Computed values

An O atom (bonded to 1 In and 2 Ga; 2.80 Å from the defect) at an O vacancy holding two H (charge +2; as one H on metal and a hydroxyl; the missing O was bonded to 2 Ga and 1 Zn; nearest metals Ga at 1.9 Å, Ga at 1.9 Å, Zn at 2.6 Å, In at 3.6 Å and Ga at 3.8 Å) in low-density a-InGaZnO4 (ρ = 5.24 g/cm³) was studied in LAK on r²SCAN geometries (remark: such values missed their lab check; a learned potential made the glass), where its oxygen-17 quadrupolar coupling C_Q equals 3.30 MHz.